Compound & Space group & Case & Theory & Result & measured \\
\hline
tetragonal magnesium nickel fluoride Mg2NiF6 & P4_2/mnm, #136 & - & r²SCAN & largest spin moment on one atom 1.780 μB & - \\
Ir2CoAl3 & C2/m & +2.4% uniaxial strain along [010], other dimensions held & r²SCAN & calculated band gap 0.00 eV & - \\
trigonal aluminum indium gallium nitride Al4In7GaN12 & P3m1, #156 & - & revPBE & mean electron effective mass 0.09 electron masses & - \\
monoclinic platinum palladium silicide PtPdSi2 & P2_1/m, #11 & uniaxial strain ∥ [001]: +1.2% & PET-OMat-S (machine-learned potential) & energy relative to the unstrained cell 1.227 meV/atom; uniaxial stress, positive in tension 2.076 GPa & - \\
cubic hafnium dioxide & - & - & LDA & mean electron effective mass 0.78 electron masses & - \\
SbNbO4 & Cmmm & at 8 GPa & PET-OMat-S (machine-learned potential) & lowest optical phonon at the zone centre (negative if imaginary) -162.5 cm⁻¹ & - \\
ReCoNiAl & P4mm & on the lattice of FeCoNiAl & GGA-PBEsol & mean distance to the nearest neighbour 2.412 Å; mean distance from the Re site to its 14 nearest neighbours 2.644 Å & - \\
Na6Mn7O14 & R-3 & - & PBE+U & largest spin moment on one atom 3.920 μB & - \\
monoclinic zirconium niobium molybdenum nitride ZrNb2MoN4 & Cm, #8 & biaxial ε∥ = +3%, (100) plane & LAK & density of states within about 0.2 eV of the Fermi level 0.240 states/eV per atom & - \\
cubic ordered Mg0.75Zn0.25O & Pm-3m, #221 & - & SevenNet-0 (machine-learned potential) & bulk modulus 149 GPa & - \\
W2Mo2S7Se & P3m1 & -2% biaxial strain in the (0001) plane & HSE06@PBE & calculated band gap 1.21 eV & - \\
monoclinic lithium metatantalate & C2/c, #15 & biaxial ε∥ = -3%, (100) plane & PBE0@PBE & calculated band gap 6.67 eV & unstrained LiTaO3 (R3c): band gap 4.7 eV \\